## β-carborundum, H_C, 1×10²⁰ cm⁻³ defects in the +1 charge state, H displaced on relaxation into an interstitial–vacancy-like pair, without phonon–carrier scattering
r2SCAN + T-matrix and Boltzmann transport results
remark: this method missed its lab check on dopants that give free carriers; the defect's scattering is probably a little low; may not be converged in the phonon mesh
lattice thermal conductivity at 300 K with a boundary scattering length of 20 nm: 28.2 W/mK
lattice thermal conductivity at 300 K with a boundary scattering length of 100 nm: 56.1 W/mK
lattice thermal conductivity at 300 K with a boundary scattering length of 1000 nm: 84.5 W/mK

## wurtzite GaN (P63mc), Er on Ga's site, neutral, 1e20 defects/cm³
PBEsol (partly with r2SCAN force constants) + T-matrix and Boltzmann transport results
remark: the same calculation in r2SCAN missed its lab check; from a small supercell, whose images affect the defect strongly
in-plane (⊥ c) lattice thermal conductivity at 300 K: 96.0 W/mK
lattice thermal conductivity along the c axis at 300 K: 92.0 W/mK

## aluminium nitride, Co_Al, q = -1, S = 3/2, without phonon–carrier scattering, orientational average
PBEsol (partly with r2SCAN force constants) + T-matrix and Boltzmann transport results
remark: the same calculation in r2SCAN missed its lab check on dopants that give free carriers; the defect's scattering is probably a little low; leaves out scattering by the defect's spin or reorientation
lattice thermal conductivity (LTC) with 1 × 10^17 defects/cm^3 at T = 300 K: 312 W/mK
lattice thermal conductivity at 300 K for a defect concentration of 1 × 10¹⁸ cm⁻³: 305 W/mK
lattice heat conductivity for 1 × 10¹⁹ defects per cubic centimeter at 300 K: 262 W/mK
κ_latt(300 K) at a defect concentration of 1×10²⁰ cm⁻³: 150 W/mK
phonon heat conductivity for 1 × 10²¹ defects per cubic centimeter at 300 K: 56.3 W/mK

## C (Fd-3m), Y on C's site, neutral, 1 unpaired electron, 1e20 defects/cm³
r2SCAN + T-matrix and Boltzmann transport results
remark: this method missed its lab check; leaves out scattering by the defect's spin or reorientation; rough, as a distortion around the defect is nearly unstable
κ_lat at 300 K with the defects modeled as pure mass disorder: 565 W/mK
κL (300 K, defect IFC perturbation only): 406 W/mK

## beta-gallium sesquioxide (C2/m), Ge_Ga, tetrahedrally coordinated Ga site, q = +1, without scattering by free carriers, orientation-averaged
PBEsol (partly with r2SCAN force constants) + T-matrix and Boltzmann transport results
remark: the same calculation in r2SCAN missed its lab check on dopants that give free carriers; the defect's scattering is probably a little low
lattice thermal conductivity (LTC) with 1 × 10^17 defects/cm^3 at T = 300 K: 17.0 W/mK
lattice thermal conductivity at 300 K for a defect concentration of 1 × 10¹⁸ cm⁻³: 17.0 W/mK
lattice heat conductivity for 1 × 10¹⁹ defects per cubic centimeter at 300 K: 16.9 W/mK
κ_latt(300 K) at a defect concentration of 1×10²⁰ cm⁻³: 16.5 W/mK
phonon heat conductivity for 1 × 10²¹ defects per cubic centimeter at 300 K: 14.0 W/mK

## IGZO (R3m), As_In, orientationally averaged, ordered configuration, 1×10²⁰ cm⁻³ defects in the +2 charge state, without scattering by free carriers
r2SCAN + T-matrix and Boltzmann transport results
remark: this method missed its lab check on dopants that give free carriers; the defect's scattering is probably a little low; the real, disordered material conducts heat much less well
κL (300 K, defect IFC perturbation only): 21.7 W/mK

## β-trisilicon tetranitride, Si vacancy, direction-averaged, q = -4, n_def = 1e20 cm⁻³, carrier-phonon scattering not included
r2SCAN + T-matrix and Boltzmann transport results
remark: this method missed its lab check on dopants that give free carriers; the defect's scattering is probably a little low; this method makes the pure crystal's conductivity far too high; a lower structure may have been missed; this charge state may not be the stable one
lattice thermal conductivity at 300 K with a boundary scattering length of 20 nm: 15.2 W/mK
lattice thermal conductivity at 300 K with a boundary scattering length of 100 nm: 27.7 W/mK
lattice thermal conductivity at 300 K with a boundary scattering length of 1000 nm: 50.9 W/mK

## alpha-aluminum(III) oxide (R-3c), Si_O, defect charge +4, off-center Si resembling an interstitial next to a vacancy, scattering by free carriers excluded, 1e20 defects per cm³, mean over crystal directions
r2SCAN + T-matrix and Boltzmann transport results
remark: this method missed its lab check on dopants that give free carriers; the defect's scattering is probably a little low
lattice thermal conductivity at 300 K with a boundary scattering length of 20 nm: 9.29 W/mK
lattice thermal conductivity at 300 K with a boundary scattering length of 100 nm: 13.8 W/mK
lattice thermal conductivity at 300 K with a boundary scattering length of 1000 nm: 20.3 W/mK